Simulation summary

the reaction CH2NH2* → CHNH2* + H* on Mo(110) by rev-vdW-DF2 (remark: this method missed its lab check) -> activation barrier from the adsorbed reactant 0.57 eV
CH3CH(CH3)N* → CH3C(CH3)N* + H* on the Si-terminated NiSi2(111) surface by RPBE//rev-vdW-DF2 -> activation barrier from the adsorbed reactant 0.43 eV
P2(ads) → 2 P(ads) on mixed-terminated (Al/Sc) Al3Sc(111) by r2SCAN+rVV10//rev-vdW-DF2 (remark: the same calculation in rev-vdW-DF2 missed its lab check) -> activation barrier from the adsorbed reactant 0.52 eV
NH2NH* dissociation into NH2* and NH* on the N/Ti-terminated TiN(100) surface by r2SCAN+rVV10//rev-vdW-DF2 (remark: the same calculation in rev-vdW-DF2 missed its lab check) -> activation barrier from the adsorbed reactant 0.86 eV